We ran ωB97X-D3(BJ) on gaseous AsH2⁻ (singlet, anion of: arsenic dihydride) and found that its harmonic frequency 1 of 3 (lowest to highest) is 992 cm^-1, its harmonic frequency 2 of 3 (lowest to highest) is 2128 cm^-1 and its harmonic frequency 3 of 3 (lowest to highest) is 2129 cm^-1. We ran PBEsol on r2SCAN+rVV10 geometries on a freestanding (11-20)-oriented film of wurtzite ZnO (P63mc, 10 cation layers thick) (with 3 adsorbed HF per face in a 29 Å² surface unit cell) (remark: not checked against measurements; sensitive to the arrangement of H) and found that its magnitude of the vacuum potential step across the slab is 0.00 eV. We ran HSE06 on wurtzite Al0.67Sc0.33N with Ti on 6.25% of the cation sites and compensating vacancies on 2.08% of the cation sites (stress-free, one quasi-random Al28Sc16Ti3N48 cell) (remark: the same calculation in r2SCAN+rVV10 missed its lab check) and found that its thickness-mode electromechanical coupling coefficient kt² is 26.8 %. When the reaction acetone → C3H5O* + H* (by C-H scission) on clean Cu(111) surface (surface cell area 0.88 nm²) is calculated with optB88-vdW//r2SCAN+rVV10 (remark: not checked against measurements), the energy of the adsorbed products relative to the separated reactants, with surface annealing is -0.06 eV. We ran HSE06 on Cr on In's site in bixbyite In2O3 (Ia-3) (on the 24d site with 6 O neighbours at a mean 2.19 Å) (remark: this charge state isn't settled) and found that its minimum Cr–O interatomic distance in charge state +3 is 1.67 Å, its chromium displacement from the lattice site in the +3 charge state is 0.27 Å, its minimum Cr–O interatomic distance in charge state +2 is 1.73 Å, its chromium displacement from the lattice site in the +2 charge state is 0.10 Å, its minimum Cr–O interatomic distance in charge state +1 is 1.90 Å and its chromium displacement from the lattice site in the +1 charge state is 0.03 Å. We ran r²SCAN on La substituting for Al in aluminum arsenide (neutral charge state) and found that its diagonal element of the isotropic on-site force-constant matrix of La is 9.2 eV/Å². We ran HSE06 on r2SCAN+rVV10 geometries on a substrate-free ZrO2 film 6 cation layers thick, cut parallel to the (100) plane of the monoclinic P21/c crystal (with 3 adsorbed H2O per face in a 28 Å² surface unit cell) (remark: the same calculation in r2SCAN+rVV10 missed its lab check) and found that its surface energy (mean of both faces, relative to the crystal and free H2O at 0 K) is -0.25 J/m^2 and its average adsorption energy E_ads per H2O molecule, referenced to the clean slab (negative if favourable) is -1.080 eV. We ran PBEsol on r2SCAN geometries on an interstitial Al atom in amorphous hydrogenated silicon carbonitride, a-SiCN:H, containing 39 at.% H (charge state +1, EF at midgap, averaged over the lowest-energy site of each cell) (remark: not checked against measurements; the glass is a bond-switching model; the glass settled further in some cells) and found that its E_sol (ref. bulk Al) is 0.43 eV and its solution energy relative to a free Al atom is -3.38 eV. We ran rev-vdW-DF2//r2SCAN+rVV10 on the reaction Al(NMe2)3* → Al vacancy + Al(NMe2)3(g) at a top Al atom (originally bonded to 3 O and 3 F) on fluorinated α-phase Al2O3(0001) with 15.3 F per square nanometre (1.37 nm² supercell) (remark: not checked against measurements; the last uptake includes an O atom's return to its site) and found that its desorption energy of the etching product is 0.82 eV. When a free-standing (-111) film of 5 cation layers cut from monoclinic (P21/c) HfO2 (with 3 H2O taken up on each face per 44 Å² cell) is calculated with one-shot HSE06 on r2SCAN+rVV10 orbitals and geometries (remark: not checked against measurements; sensitive to the arrangement of H; the k-mesh can miss a band edge), the ionisation energy (mean of both faces) is 6.84 eV, the electron affinity χ (two-surface average) is 1.04 eV and the calculated energy band gap (counting any surface states) is 5.80 eV. We ran HSE06 on a vacancy on the Si sublattice in hafnium silicate (I41/amd) (charge 0, spin 1, about C1 symmetry, nucleus: O with 2 Hf at 1.97 Å, 2.38 Å from the atom with the most spin) (remark: a lower, rearranged state exists; the state is in doubt) and found that its isotropic ¹⁷O hyperfine constant A_iso is -9.18 MHz, its oxygen-17 anisotropic hyperfine constant b, defined by A∥ = a + 2b is -4.88 MHz, its ¹⁷O nuclear quadrupole coupling e²Qq/h is -1.22 MHz, its asymmetry of the EFG tensor is 0.21, its site spin magnetisation (Voronoi-cell integration) is 0.059 electrons and its s-orbital spin population in the atom's PAW sphere is 0.003 electrons. We ran r2SCAN-D4//ωB97X-D3(BJ) on the gas-phase reaction Hf(CH3O)3Cp + SiH3NHSiH3 → Hf(N(SiH3)2)(CH3O)3 + CpH (second reactant: a molecular model of an imide bridge; surface modeled: silicon nitride) (remark: not checked against measurements) and found that its activation enthalpy at 298 K relative to the separated reactants on the singlet surface is 76.7 kJ/mol. We ran transition-state theory on r2SCAN+rVV10 on the reaction C5H13O2Si* + H2O → C5H14O3Si + H* at a full inhibitor layer of trimethoxy(propyl)silane (bound by Si(nPr)(OMe)3 + H* → SiC5H13O2* + CH4O; 1.6 per nm²) on a-Ta2O5 with a surface OH coverage of 4.7 per nm² (at a gas pressure of 10 Pa, in a 1.27 nm² simulation cell) (remark: this method missed its lab check on layers' densities and losses; one patch of a glass that a learned potential made; other bonds change too; the slab has a lower form; with estimated vibrations) and found that its log10 A (s⁻¹), reaction from the adsorbed state, 250 °C is 11.8 and its log10 of the rate constant from the adsorbed state in s⁻¹ at 250 °C is -10.5. When the gas-phase reaction Pt(acac)2 + HF → PtF(acac) + Hacac (acac: acetylacetonato) is calculated with ωB97M(2)//PBE0-D3(BJ) (remark: not checked against measurements), the molar enthalpy of reaction, Δ_rH_m, at 298 K is 209.0 kJ/mol. When interstitial O2 in amorphous Ga-Zn-O (Ga:Zn = 1:2) (at a void-edge site hosting molecular O2 (S = 1) at q = 0, neither O coordinated to a metal, EF = EC, O2 gas reference) is calculated with r²SCAN (remark: a learned potential made the glass; not checked against measurements, and a related check on crystals missed; without dispersion; one site in one model; includes a lasting rearrangement of the glass), the defect formation energy, q = -1 is -0.45 eV and the defect formation energy, q = -2 is -0.72 eV. We ran r2SCAN with spin–orbit coupling + Boltzmann transport with a constant mean free path on Zr5Sn4 (P63/mcm) (r²SCAN geometry) (remark: the same calculation in r2SCAN missed its lab check; so anisotropic that a polycrystal's value can lie far from the mean) and found that its Hall carrier density at 295 K from the absolute value of the average Hall coefficient is 1.54 ×10²² cm⁻³ and its μH/λ at 295 K (mean free path λ in nm) is 1.67 cm²/Vs.